DFT results

N substituting for O (site 1 of 4) in Na2ZnGeO4 (Pc) (1 in 16) was studied in DFT-HSE06, where its a equals 5.407 Å, its b-axis length equals 5.625 Å, its c-axis length equals 8.914 Å, its average distance from the dopant site to its 2 nearest neighbors equals 1.898 Å and its volumetric strain based on volume per atom equals 0.866 %.
orthorhombic AuCu2Mg (F222, No. 22) was studied in DFT-r2SCAN, where its a equals 5.455 Å, its b-axis length equals 5.462 Å, its c-axis length equals 7.724 Å, its calculated density equals 10.05 g/cm³, its ⟨dNN⟩ equals 2.727 Å and its average distance from Mg to its 12 nearest neighbors equals 2.730 Å.
Within DFT-r2SCAN, orthorhombic Hf5Ru6Sn (Immm, No. 71) is found to have an a of 4.555 Å, a b-axis length of 6.452 Å and a c-axis length of 13.69 Å.
orthorhombic TaW3S8 (Imm2, No. 44) was studied in r²SCAN+D3(BJ), where its a equals 3.209 Å, its b-axis length equals 24.56 Å and its c-axis length equals 5.563 Å.
rhombohedral TaS2H (R3m, No. 160) was studied in r²SCAN+D3(BJ), where its a equals 3.324 Å and its c-axis length equals 18.83 Å.
Sulfur at the fluorine position (3-fold site) in β2-Na2ThF6 (1 in 18) was studied in DFT-HSE06, where its a equals 6.086 Å, its c-axis length equals 3.887 Å, its average distance from the dopant site to its 3 nearest neighbors equals 2.755 Å and its volumetric strain based on volume per atom equals 4.272 %.
Within DFT-PBEsol, monoclinic AgCu2 (C2/m, No. 12) is found to have an a of 3.928 Å, a b-axis length of 3.921 Å and a c-axis length of 15.46 Å.
Within DFT-r2SCAN, tellurium at the iodine position in orthorhombic bismuth selenoiodide (Pnma, No. 62) (1 in 8) is found to have an a of 8.985 Å, a b-axis length of 4.272 Å, a c-axis length of 10.90 Å, an average distance from the dopant site to its 2 nearest neighbors of 3.130 Å and a volumetric strain based on volume per atom of -0.466 %.
Within DFT-r2SCAN, tungsten at the germanium position in argutite (germanium dioxide) (1 in 16) is found to have an a of 4.427 Å, a c-axis length of 2.898 Å, an average distance from the dopant site to its 6 nearest neighbors of 1.987 Å and a volumetric strain based on volume per atom of 1.720 %.
Within DFT-r2SCAN, indium at the hafnium position in cubic La2Hf3O9 (I23, No. 197) (1 in 6) is found to have an a of 9.458 Å, an average distance from the dopant site to its 6 nearest neighbors of 2.139 Å and a volumetric strain based on volume per atom of 1.526 %.
Within DFT-r2SCAN, Y2NO (R-3m) is found to have an a of 3.420 Å and a c-axis length of 16.82 Å.
Cobalt at the gold position in A15 V3Au (1 in 8) was studied in DFT-r2SCAN, where its a equals 4.814 Å, its average distance from the dopant site to its 12 nearest neighbors equals 2.598 Å and its volumetric strain based on volume per atom equals -1.595 %.
Within DFT-PBEsol, Zn substituting for Cu (8-fold site) in CuFeSb (R3m) (1 in 8) is found to have an a of 4.082 Å, a c-axis length of 19.93 Å, an average distance from the dopant site to its 8 nearest neighbors of 2.742 Å and a volumetric strain based on volume per atom of 1.441 %.
Gold at the magnesium position in pyrite-type magnesium peroxide (1 in 16) was studied in DFT-r2SCAN, where its a equals 4.872 Å, its average distance from the dopant site to its 6 nearest neighbors equals 2.285 Å and its volumetric strain based on volume per atom equals 2.371 %.
Within DFT-PBEsol, Ru substituting for Fe (site 3 of 3) in Fe5Ga3 (Cmmm) (1 in 20) is found to have an a of 7.024 Å, a b-axis length of 7.419 Å, a c-axis length of 3.673 Å, an average distance from the dopant site to its 12 nearest neighbors of 2.609 Å and a volumetric strain based on volume per atom of 1.001 %.
A 2D form of tungsten ditelluride was studied in DFT-HSE06, where its a equals 3.519 Å and its out-of-plane distance between the outermost atoms equals 3.591 Å.